Within r2SCAN+rVV10, LaPdO3 (Pnma) is found to have a net moment of 0.00 μB per atom.
The (11-23) surface of P4O9 (R-3c) was studied in r2SCAN+rVV10, where its surface energy equals 0.24 J/m².
Within r2SCANh, TlBi$_3$Si$_6$O$_{18}$ (#143) (NSP calculation) is found to have a theoretical band gap of 2.99 eV.
The (100) surface of defect chalcopyrite ZnIn$_2$Se$_4$ was studied in the study of adsorption in HSE06+D4 (starting from r2SCAN+rVV10's structures), where its adsorption energy of H by HSE06+D4 equals 0.27 eV.